crystal, space group, theory, percent change in lattice parameter a per 1% change in volume, per cent change in c-axis length for a unit-cell volume change of 1 per cent
rhombohedral C3Ga2Hf5, R-3m, DFT (r2SCAN), 0.30, 0.39
Sc6NiTe2, P-62m, DFT (r2SCAN), 0.31, 0.38